Simulation summary

## HPbOI (C2/m), sheet, 2 layers
r2SCAN+rVV10 results
height difference Δz between the highest and lowest atoms: 11.02 Å
mean layer spacing: 6.824 Å